La2Pt15Ag2 (R-3m)
functional: r2SCAN
formation energy: -0.5 eV/atom

Rb3Sn2I5Br2 (I4/mmm)
functional: r2SCAN+rVV10
formation energy: -1.2 eV/atom

C (Fmmm, No. 69)
functional: r2SCAN+rVV10
formation energy: 0.0 eV/atom
observed: C (diamond, Fd-3m): formation enthalpy 1.9 kJ/mol, or 0.0197 eV/atom (298 K, calorimetry)

La2PdSb2 (P63mc)
functional: r2SCAN+rVV10
formation energy: -1.4 eV/atom

AuCo4Sc5 (P4/mmm, No. 123)
functional: r2SCAN
formation energy: -0.4 eV/atom

LiInGa2F8 (P-3)
functional: r2SCAN
formation energy: -2.7 eV/atom

Sc2CeRb2Se6 (C2/m, No. 12)
functional: r2SCAN+rVV10
formation energy: -1.9 eV/atom

AgCoY4 (F-43m, No. 216)
functional: r2SCAN
formation energy: -0.1 eV/atom

AlPt6Zr (P4/mmm, No. 123)
functional: r2SCAN
formation energy: -0.9 eV/atom

AlZnPdCa (R3m, No. 160)
functional: r2SCAN
formation energy: -0.6 eV/atom

SnGaInCa (Pmmm, No. 47)
functional: r2SCAN
formation energy: -0.3 eV/atom

Ga2Cu2Zr (I4/mmm, No. 139)
functional: r2SCAN
formation energy: -0.4 eV/atom